With ωB97X-D3(BJ), we obtain for gaseous Co(OAc)3⁻ (quartet, anion of: tris(acetato)cobalt) a Hirshfeld charge on Co of 0.41 e, a Hirshfeld charge on each acetato ligand of -0.47 e, a Hirshfeld atomic spin population of cobalt of 2.73 and a Hirshfeld spin population on each acetato ligand of 0.09. Calculations on gaseous CoCp(C4H6)⁻ (doublet, rearranged, anion of: (butadiene)(cyclopentadienyl)cobalt) with ωB97X-D3(BJ) (remark: a ground state's spin is unsure) yield a Hirshfeld charge on Co of 0.03 e and a Hirshfeld atomic spin population of cobalt of 1.16.